InGaBP3 in Cm; DFT-LDA (remark: doubtful: it includes the strain energy of another functional's geometry); heat of formation -0.19 eV atom⁻¹
HfZr$_4$BN$_4$ in Cm, No. 8; GGA-PBEsol; heat of formation -1.73 eV atom⁻¹
Ag6Al in C2/m; mBEEF (remark: doubtful: it includes the strain energy of another functional's geometry); heat of formation -0.06 eV atom⁻¹
Ba$_2$NiF$_6$ (barium nickel fluoride) in P$\bar{3}$m1, No. 164; SOGGA (remark: doubtful: it includes the strain energy of another functional's geometry); heat of formation -3.12 eV atom⁻¹
BaIn$_2$Te$_4$ (barium indium telluride) in P4/nbm, No. 125; r2SCAN+D3(BJ)-ATM; heat of formation -0.97 eV atom⁻¹
Pb$_4$CdS$_3$Se$_2$ in I4mm, No. 107; GGA-PBEsol; heat of formation -0.52 eV atom⁻¹
Sc3Hf3Ti2N8 in R-3m; GGA-PBEsol; heat of formation -1.98 eV atom⁻¹
intermetallic HfSc$_2$Pt$_2$Ag$_3$ in Amm2, No. 38; r2SCAN-L; heat of formation -0.64 eV atom⁻¹